Simulation summary

Within ωB97M-V//r2SCAN+rVV10, the etch step (*CH2)(*O)2SiF + H2O(g) → (*O)2SiF(OH) + *CH3 (H2O breaking the Si-C back bond; CH2 in place of one of the site's O neighbours) on hydroxylated (101) surface of α-cristobalite SiO$_{2}$ with 4.9 single silanol groups nm⁻² (1.63 nm² surface cell) (remark: r2SCAN+rVV10 missed its lab check on barriers) is found to have an activation barrier (from the adsorbed state) of 2.58 eV, a transition-state energy (relative to the separated reactants) of 2.04 eV and a reverse barrier of 2.11 eV.

The etch step Br2(g) → Br (near the surface, with no covalent bond to it) + Br (on its neighbour Si), with none of the surface's bonds parted, where Br isn't free, but shares its unpaired electron with Br, 2.9 Å away (the first reaction of Br2 near the Si-Si back bond of (*Si)2(*SiBr)SiBr) on Si(100)-(2×1), with one Br on each dimer atom (1.18 nm² cell) was studied in RPBE//r2SCAN+rVV10 (remark: r2SCAN+rVV10 missed its lab check on barriers; a higher saddle may lie on the way; a lower path may exist; a spin crossing wasn't calculated; a structure isn't fully relaxed; another bond may react more easily; the saddle may be that of another motion), where its activation barrier (from the adsorbed state) equals 2.14 eV, its transition-state energy (relative to the separated reactants) equals 2.26 eV, its reverse barrier equals 0.07 eV and its overall barrier (largest rise from any state to a later one) equals 2.26 eV.